Calculated properties

Ag2Sr(101) slab in Imma, No. 74, top layer Sr, then 2 Ag
functional: r²SCAN
directionally averaged tensile surface stress: 0.6 N/m

AgAl2CuTe4 in I-42m, No. 121, V_Ag
functional: r²SCAN+rVV10 with HSE06 band edges
acceptor ionization energy (0/-): 0.07 eV
Ec − ε(0/-): 1.42 eV

Al2MnTe4(101) slab in I-42m, No. 121, top layer Te, then Al, from the bulk band edges
functional: r²SCAN+rVV10
ionization energy: 5.78 eV

CNTi2(0001) slab in R-3m, No. 166, top layer a half-occupied layer of N, then Ti
functional: r²SCAN
directionally averaged tensile surface stress: -1.9 N/m

C2H8Br3CuNO(001) slab in P-1, No. 2, top layer Br, then H and Cu, from the bulk band edges
functional: HSE06
conduction band minimum below the vacuum level: 5.06 eV

ordered Ge0.3125Si0.6875 in P1, No. 1, N_Ge, site 1a: 0.0 0.87 0.37
functional: DD-RSH-CAM
ε(+/0) − Ev: 0.03 eV
donor ionization energy (+/0): 0.97 eV
acceptor ionization energy (0/-): 0.68 eV
Ec − ε(0/-): 0.33 eV

NdRe2(10-10) slab in P6_3/mmc, No. 194, top layer Nd2Re, then 2 Re
functional: r²SCAN
surface energy γ: 1.61 J m⁻²

Cu2HgGeSe2S2 in C2, S on Se's site, in the growth that favours it most
functional: r²SCAN with HSE06 band edges
charge-state 0 formation energy (EF at the VB maximum): 0.09 eV

SrCaYBiO6 in P-1, (001) surface, ending in 2 O over YBi, from the bulk band edges
functional: r²SCAN
conduction band minimum below the vacuum level: 3.21 eV

AsCdPSn(10-11) slab in R3m, No. 160, top layer a half-occupied layer of As, then Sn
functional: r²SCAN+rVV10
work function φ: 5.10 eV

β-Ga2O3 in C2/m, N on O's site next to interstitial H
functional: HSE06
remark: shallow levels aren't counted
lowest stable charge state: 0 e

Sr2MnTiO6 in Fm-3m, (110) surface, ending in half a plane of O over Sr2MnTiO2, from the bulk band edges
functional: r²SCAN+U
conduction band minimum below the vacuum level: 4.87 eV

O11P2W2 in Pnma, No. 62, Cu_i
functional: r²SCAN with HSE06 band edges
remark: further charges may be stable
zero-phonon line (ZPL) for hole capture at q = +1: 2.02 eV
Franck–Condon shift for hole capture at charge +1: 0.82 eV
average phonon energy ⟨ħω⟩ for hole trapping at a defect of charge +1: 62 meV
classical activation energy for non-radiative capture of a hole by the defect with charge +1: 0.44 eV
Eem (radiative h⁺ capture, initial charge +1): 1.20 eV
FWHM at 300 K of the luminescence from hole capture by a centre of charge +1: 0.58 eV

Cu2GeS2Se2Zn in Pmn2_1, No. 31, V_Ge
functional: HSE06
ε(2+/+) − Ev: 0.24 eV
Ec − ε(2+/+): 1.22 eV
ε(+/-) − Ev: 0.64 eV
Ec − ε(+/-): 0.81 eV

ordered Sr0.5Ca0.5Se in P4/nmm, No. 129, Br_Se, Wyckoff position 2c at (0.25, 0.25, 0.38)
functional: r²SCAN+rVV10 with HSE06 band edges
remark: further charges may be stable
ε(+/0) − Ev: 2.95 eV
donor ionization energy (+/0): 0.04 eV

BaCu2Sb2(001) slab in I4/mmm, No. 139, top layer a half-occupied layer of Ba, then Sb
functional: r²SCAN
directionally averaged tensile surface stress: 0.7 N/m

BCuS2 in I-42d, No. 122
functional: r²SCAN
energy above hull (E_hull): 0.0 meV atom⁻¹
cohesive energy of the solid: 4.44 eV atom⁻¹
crystallographic density Dx: 4.09 g/cc

GeIr2Mg2(001) slab in Immm, No. 71, top layer Mg, then Ir2Ge
functional: r²SCAN
surface energy γ: 1.02 J m⁻²

alpha-silicon nitride, Ti_Si, Wyckoff position 6c at (0.08, 0.51, 0)
functional: r²SCAN with HSE06 band edges
unpaired-spin count for q = 0: 0.00
unpaired-spin count for q = -1: 1
unpaired-spin count for q = -2: 2

ordered MoSe1.5S0.5 in P-6m2, No. 187, neutral V_S, μ_S at the S-rich limit
functional: r²SCAN+rVV10
unrelaxed formation energy E_f: 3.58 eV
Δμ_tot: 0.0 Bohr magnetons

ordered Hf0.5Zr0.5O2 in Pc, No. 7, (Ga_Hf–Y_Hf) defect complex, ordered alloy phase
functional: HSE06
remark: the host may rearrange around Ga_Hf–Y_Hf(0)
acceptor ionization energy (0/-): 1.03 eV
Ec − ε(0/-): 4.56 eV

AlIrMgTi in F-43m, No. 216, H_i
functional: HSE06
ε(+/0) − Ev: 1.17 eV
donor ionization energy (+/0): 0.45 eV

MgSe3Zn2 in Cc, No. 9, Li_Zn, lattice site 4a (0.0 0.25 0.5), growth environment most favourable for its incorporation
functional: r²SCAN with HSE06 band edges
remark: further charges may be stable
charge-state 0 formation energy (EF at the VB maximum): 1.04 eV
charge-state -1 formation energy (EF at the VB maximum): 1.47 eV

dilithium naphthalenedicarboxylate in P2_1/c, No. 14
functional: r²SCAN+rVV10 with HSE06 band edges
remark: only lower bounds
n-type pinning energy below the conduction band minimum: -0.27 eV

wurtzite aluminum nitride in P6_3mc, No. 186, (Ga_Al–Ti_Al) defect complex
functional: r²SCAN
lowest total energy found for defects 4.37 Å apart minus that of the nearest pair in the +1 charge state: 0.00 eV

Na2O10Te2U(20-1) slab in C2/m, No. 12, top layer O, then Na, from the bulk band edges
functional: r²SCAN
ionization energy: 7.59 eV

AgCuF8Ni2(001) slab in Cmmm, No. 65, top layer a half-occupied layer of AgF2, then Ni
functional: r²SCAN
outward relaxation of surface F atoms relative to the slab center: -0.23 angstrom
outward relaxation of surface Ag atoms relative to the slab center: 0.08 angstrom

defect chalcopyrite zinc aluminum selenide(100) slab, top layer a half-occupied layer of Se, then ZnAl2, from the bulk band edges
functional: HSE06
conduction band minimum below the vacuum level: 4.13 eV

B6F2Li2O9 in Cc, No. 9, V_O, site 4a: 0.25 0.31 0.57
functional: HSE06
ε(2+/0) − Ev: 3.63 eV
Ec − ε(2+/0): 4.48 eV

β-SeO2 in Pmc21, interstitial H
functional: r²SCAN+rVV10 with HSE06 band edges
remark: The perfect crystal gains by a distortion that a defect or a carrier set off in another calculation, so it is probably unstable at 0 K, and these numbers are for the undistorted form
zero-phonon line (ZPL) for hole capture at q = 0: 3.23 eV
Franck–Condon shift for hole capture at charge 0: 1.66 eV
average phonon energy ⟨ħω⟩ for hole trapping at a defect of charge 0: 40 meV
Huang–Rhys factor S (lower bound, hole capture, q = 0): 41.2
classical activation energy for non-radiative capture of a hole by the defect with charge 0: 0.37 eV
Eem (radiative h⁺ capture, initial charge 0): 1.57 eV

EuMo6S8 in P-1, (1-10) surface, ending in half a plane of S over S
functional: r²SCAN
directionally averaged tensile surface stress: 0.7 N/m

AlAs2K3 in P-1, No. 2, vanadium atom occupying an aluminum lattice site, 2i site at (0.17, 0.11, 0.51)
functional: HSE06
ε(2+/+) − Ev: 0.06 eV
Ec − ε(2+/+): 1.10 eV
ε(+/0) − Ev: 0.63 eV
donor ionization energy (+/0): 0.53 eV